Compound & Space group & System & Functional & Remark & Result \\
\hline
Y$_2$SiS & I4$_1$/amd, #141 & (101) slab, 10.1 Å slab & DFT-r2SCAN & - & mean distance to the nearest neighbour 2.750 Å; distance between the film's outermost nuclei 9.135 Å; shortest distance between two atoms 2.626 Å \\
MgLa$_2$Ga$_2$ & - & (100)-oriented slab, ~8 Å thick, indexed on the ordered crystal's axes, outermost Ga replaced by Sn & DFT-PBEsol & - & mean distance to the nearest neighbour 2.971 Å; height between the outermost atoms 6.439 Å; distance from a replaced site to the nearest atom of the rest of the film 2.817 Å \\
YScPt$_4$Al$_2$ & P$\bar{6}$m2, #187 & - & DFT-r2SCAN & - & density of states within about 0.4 eV of the Fermi level 0.477 states/eV per atom \\
Pb$_2$HfTiO$_6$ & Cm, #8 & neutral missing O atom (site 4 of 4), 30-atom cell, chemical potentials of the pure elements & WC & doubtful: it includes the strain energy of another functional's geometry & formation energy 5.32 eV \\
Ta$_4$GaAlC$_2$ & P$\bar{6}$m2, #187 & - & PET-OMAD-S (machine-learned potential) & - & bulk modulus 188 GPa \\
BaYB$_{12}$ & Fm$\bar{3}$m, #225 & neutral Y interstitial, 56 atoms per supercell & DFT-HSE06 & - & density of states within about 0.4 eV of the Fermi level 0.110 states/eV per atom \\
fluorite-type PtSn$_2$ & - & Mg replacing Sn, 1-in-16 replacement & MS2 & doubtful: it includes the strain energy of another functional's geometry & substitution energy -0.86 eV \\
Sc$_6$IrAs$_2$ & P$\bar{6}$2m, #189 & - & DFT-PBEsol & - & lowest optical phonon at the zone centre (negative if imaginary) 51.97 cm⁻¹ \\
YScAgCu & P4mm & (110) surface, 4.8 Å film & DFT-HSE06 & - & calculated band gap 0.00 eV \\
Sc$_3$Cu$_2$Al & P4/mmm, #123 & - & DFT-PBEsol & - & lowest optical phonon at the zone centre (negative if imaginary) 98.78 cm⁻¹ \\
Ru$_2$Co$_3$ & C2/m, #12 & (100) slab, 3.6 Å slab & DFT-r2SCAN & - & work function 4.51 eV \\
LuPtAs & P63/mmc & Ni substituting for Pt, 1 in 12 & DFT-PBEsol & - & density of states within about 0.4 eV of the Fermi level 0.300 states/eV per atom \\
Pd$_3$In & Pm$\bar{3}$m, #221 & - & TM & - & density of states within about 0.4 eV of the Fermi level 0.754 states/eV per atom \\
UCoP2 & P4/nmm & - & SCAN+rVV10 & - & magnetic moment 0.59 μB/atom \\
Zr$_3$Cu$_4$Si$_4$ & C2/m, #12 & Hf replacing Zr (12-fold site), 1-in-9 replacement & WC & - & density of states within about 0.4 eV of the Fermi level 0.420 states/eV per atom \\
MnGa$_2$S$_3$Te & P1, #1 & - & DFT (LDA) & - & largest spin moment on one atom 4.300 μB \\